Computed values

Task: estimate the DFT-PBEsol result for Ca1 La2 O6 Zr1(10-10) surface [R-3] (3.4-Å-thick slab).
Answer: surface energy 0.86 J/m2

Task: estimate the r2SCAN+D4 result for the (010) surface of CsK2Br3 [Immm] (10.3 Å film).
Answer: surface energy 0.12 J/m2

Q: What does vdW-DF3-opt1 give for As1 Ga2 In2 N3(11-20) surface [P3m1] (8.9-Å-thick slab) (remark: doubtful: it includes the strain energy of another functional's geometry)?
A: The surface energy is 0.83 J/m2.

Q: What does hybrid DFT (HSE06) give for the (001) surface of Ta2TiO6 [P42/mnm] (17.8 Å film) (remark: doubtful: it includes the strain energy of another functional's geometry)?
A: The surface energy is 1.39 J/m2.